DFT results

We ran r2SCAN+rVV10 on the reaction Cu(hfac)2 → Cu(hfac)* + hfac* (Cu(hfac)2 = bis(hexafluoroacetylacetonato)copper) at a full inhibitor layer of (dimethylamino)trimethylsilane (bound by SiMe3(NMe2) → SiC5H14N* + ½ H2; 1.9 per nm²), less one molecule per cell, on bare Ru(0001) surface (surface cell area 1.57 nm²) (remark: not checked against measurements; from a constrained structure, not a true saddle) and found that its ΔE‡ relative to the separated reactants is -4.33 eV and its ΔE_TS, inhibited minus uninhibited surface, each at its best site is 0.19 eV.
When the reaction Hf(NMe2)4 → Hf(NMe2)3* + NMe2* (Hf(NMe2)4 = tetrakis(dimethylamido)hafnium) at a full inhibitor layer of ethanol (bound by EtOH → C2H5O* + ½ H2; 7.8 per nm²) on distorted cubic TaN(100), bare (surface cell area 1.54 nm², p = 10 Pa) is calculated with transition-state theory on optB88-vdW//r2SCAN+rVV10 (remark: not checked against measurements; a structure isn't fully relaxed; from a constrained structure, not a true saddle; its electronic state is in doubt; the final products' energy is unknown; the ideal slab's distortion is peculiar to this cell; the inhibitors move aside, over an unknown barrier; with estimated vibrations), the log10 of net reaction events per site per second at 150 °C, disregarding competing reactions is -55.6, the log10 of net reaction events per site per second at 250 °C, disregarding competing reactions is -46.3 and the log10 of net reaction events per site per second at 350 °C, disregarding competing reactions is -40.0.
When Si3H8 adsorbed on amorphous HfO2 with 6.7 OH per nm² (1.19 nm² cell) is calculated with transition-state theory on rev-vdW-DF2//r2SCAN+rVV10 (remark: not checked against measurements; one patch of a glass that a learned potential made), the Arrhenius activation energy of molecular desorption at 250 °C is 0.53 eV, the lg(k_des/s⁻¹), molecular desorption, T = 150 °C is 10.6, the lg(k_des/s⁻¹), molecular desorption, T = 250 °C is 11.9 and the lg(k_des/s⁻¹), molecular desorption, T = 350 °C is 12.7.
When MoO2Cl2 adsorbed on a full inhibitor layer of octylphosphonic acid (bound by OctPO3H2 → PC8H18O3* + ½ H2; 5.0 per nm²), less one molecule per cell, on TiN(100) (clean surface) (surface cell area 1.78 nm²) is calculated with r2SCAN+rVV10 (remark: not checked against measurements; its electronic state is in doubt), the molecular adsorption energy (negative if bound) is -0.84 eV.
We ran transition-state theory on r2SCAN+rVV10 on tris(tert-butoxy)(hydroxy)silane adsorbed on a full inhibitor layer of (dimethylamino)trimethylsilane (bound by SiMe3(NMe2) + H* → SiC3H9* + C2H7N; 0.7 per nm²) on SiOCH model surface of methylated a-SiO2 (2.8 Si-CH3/nm², 1.4 OH/nm²) (surface cell area 1.45 nm², p = 10 Pa) (remark: not checked against measurements; one patch of a glass that a learned potential made; the slab may have a lower form; with estimated vibrations) and found that its base-10 logarithm of the equilibrium fractional coverage of the intact adsorbate at 250 °C, without reactions is -7.6.
We ran optB88-vdW//r2SCAN+rVV10 on the reaction O-H* + Hf(NMe2)4 → O-Hf(NMe2)3* + HNMe2 (Hf(NMe2)4 = tetrakis(dimethylamido)hafnium) at a full inhibitor layer of 3-hexyne (bound by hexyne + H* → C6H11*; 2.8 per nm²), less one molecule per cell, on native oxide of Co metal (wurtzite CoO(0001) model, 5.7 bridging OH groups per nm²) (surface cell area 1.40 nm²) (remark: not checked against measurements; this method nearly closes the oxide's gap) and found that its ΔE_rxn (separated reactants → adsorbed products) is -2.28 eV.
When the reaction Si(OH)(OtBu)3 → Si(OtBu)3* + OH* (Si(OH)(OtBu)3 = tris(tert-butoxy)(hydroxy)silane) at a full inhibitor layer of (dimethylamino)trimethylsilane (bound by SiMe3(NMe2) → SiC5H14N* + ½ H2; 2.0 per nm²), less one molecule per cell, on bare Mo(110) (1.54 nm² cell, gas at 10 Pa) is calculated with transition-state theory on r2SCAN+rVV10 (remark: not checked against measurements; from a constrained structure, not a true saddle; with estimated vibrations), the Arrhenius activation energy for reaction from the adsorbed state (250 °C) is 1.02 eV, the log10(A / s⁻¹) for the reaction from the adsorbed state at 250 °C is 13.1, the log k (base 10, k in s⁻¹) for the surface reaction from the adsorbed state at 250 °C is 3.2, the log10 of the back-reaction rate constant in s⁻¹ at 250 °C is 2.9 and the log10 of the forward turnover frequency in s⁻¹ at 250 °C, neglecting the reverse reaction is -0.1.
We ran transition-state theory on rev-vdW-DF2//r2SCAN+rVV10 on tetrakis(tert-butoxo)hafnium adsorbed on fluorine-functionalized amorphous Al2O3 at a coverage of 7.2 F/nm² (surface cell area 2.22 nm²) (remark: not checked against measurements; includes a rearrangement of the surface; one patch of a glass that a learned potential made; the slab has a lower form) and found that its Arrhenius activation energy of molecular desorption at 250 °C is 2.12 eV, its lg(k_des/s⁻¹), molecular desorption, T = 150 °C is -1.6, its lg(k_des/s⁻¹), molecular desorption, T = 250 °C is 3.2, its lg(k_des/s⁻¹), molecular desorption, T = 350 °C is 6.5 and its lg(k_des/s⁻¹), molecular desorption, T = 450 °C is 8.8.
We ran r2SCAN+rVV10 on the reaction Ru(tmm)(CO)3 → Ru(tmm)(CO)2* + CO* (Ru(tmm)(CO)3 = tricarbonyl(trimethylenemethane)ruthenium) on bare Cu(100) surface (surface cell area 1.01 nm²) (remark: not checked against measurements) and found that its energy of the adsorbed products relative to the separated reactants, with surface annealing is -2.16 eV.
When the reaction HfCp(NMe2)3 → C11H22HfN3* + H* (by C-H scission; HfCp(NMe2)3 = (cyclopentadienyl)tris(dimethylamido)hafnium) at a full inhibitor layer of butyl(dimethylamino)dimethylsilane (bound by SiMe2(nBu)(NMe2) → SiC8H20N* + ½ H2; 2.0 per nm²), less one molecule per cell, on bare W(110) surface (surface cell area 1.48 nm², p = 10 Pa) is calculated with transition-state theory on optB88-vdW//r2SCAN+rVV10 (remark: not checked against measurements; from a constrained structure, not a true saddle; the top may be a constrained point on the way into the layer; with estimated vibrations), the log k (base 10, k in s⁻¹) for the surface reaction from the adsorbed state at 250 °C is 6.6 and the log10 of the back-reaction rate constant in s⁻¹ at 250 °C is 2.8.
We ran rev-vdW-DF2//r2SCAN+rVV10 on the reaction Ru(cymene)(chd·H)* + H2 → Ru(chd·H)(H2)* + cymene (with further changes of bonds) on Si(100)-(2×1), with one H on each dimer atom, carrying the product of Si-H* + Ru(cymene)(chd) → Si-Ru(cymene)(chd·H)* (surface cell area 1.18 nm²) (remark: not checked against measurements; other bonds change too; the gaseous product is hardly bound there; the precursor's own reaction is doubtful) and found that its ΔE_rxn (separated reactants → adsorbed products) is 0.24 eV.
We ran r2SCAN+rVV10 on H2 adsorbed on β-Si3N4(0001) with 6.0 OH and 6.0 NH per nm², carrying the product of O-H* + Ru(acac)2(CO)2 → O-Ru(acac)(CO)2* + Hacac (surface cell area 1.50 nm²) (remark: the precursor's own reaction is doubtful; the slab has a lower form) and found that its Δμ_z of the cell on adsorption, with z along the outward normal and positive meaning positive end outward is 0.48 e Å, its ZPE correction to the adsorption energy is 0.18 eV and its entropy change upon adsorption within the harmonic approximation, T = 250 °C, p = 1 bar is -124 J/(mol K).
We ran ωB97M-V//r2SCAN+rVV10 on the reaction MoOF3* + H2 → MoHOF2* + HF on hydroxylated m-ZrO2(-111) at a bridging OH density of 4.5 per nm², functionalised by O-H* + MoOF4 → O-MoOF3* + HF (surface cell area 1.33 nm²) (remark: not checked against measurements; includes a rearrangement of the surface; the saddle may be that of another motion) and found that its ΔE‡ (from the adsorbed state) is 1.28 eV.
When the reaction Mo(NtBu)2(NMe2)* + H2 → MoH(NtBu)2* + HNMe2 on amorphous WO3 with 4.1 OH per nm² (a model of tungsten's native oxide), carrying the product of O-H* + Mo(NtBu)2(NMe2)2 → O-Mo(NtBu)2(NMe2)* + HNMe2 (surface cell area 1.46 nm², p = 10 Pa) is calculated with transition-state theory on HSE06-D3(BJ)//r2SCAN+rVV10 (remark: not checked against measurements; one patch of a glass that a learned potential made; the precursor's own reaction is doubtful), the Arrhenius activation energy for reaction from the adsorbed state (250 °C) is 1.22 eV, the log k (base 10, k in s⁻¹) for the surface reaction from the adsorbed state at 250 °C is -0.8, the log10 of the back-reaction rate constant in s⁻¹ at 250 °C is 0.5, the E_a for desorption of the gaseous product (Arrhenius, 250 °C) is 0.74 eV, the log10 of the rate coefficient for desorption of the gaseous product in s⁻¹ at 250 °C is 10.4 and the log10 of the reaction probability at 250 °C is -14.2.
When the reaction Si-H* + Hf(OtBu)4 → Si-OtBu* + HfH(OtBu)3 (Hf(OtBu)4 = tetrakis(tert-butoxo)hafnium) on 4H-SiC(0001) slab with every top-layer silicon atom terminated by one hydrogen atom (surface cell area 1.56 nm², p = 10 Pa) is calculated with transition-state theory on ωB97M-V//r2SCAN+rVV10 (remark: r2SCAN+rVV10 missed its lab check on sticking probabilities; a lower path may exist; on the hexagonally stacked one of this polytype's two terraces; with estimated vibrations), the log10 of net reaction events per site per second at 150 °C, disregarding competing reactions is -30.7, the log10 of net reaction events per site per second at 250 °C, disregarding competing reactions is -26.0, the log10 of net reaction events per site per second at 350 °C, disregarding competing reactions is -22.9 and the log10 of net reaction events per site per second at 450 °C, disregarding competing reactions is -20.5.
When the reaction Ge-H* + MoO2Cl2 → Ge-(MoO2Cl2·H)* on Si0.5Ge0.5(100) with OH on each dimer's Si and H on its Ge, on alternate sides of the row (surface cell area 1.22 nm²) is calculated with rev-vdW-DF2//r2SCAN+rVV10 (remark: r2SCAN+rVV10 missed its lab check on barriers; one random arrangement of the alloy), the ΔE‡ relative to the separated reactants is -0.10 eV.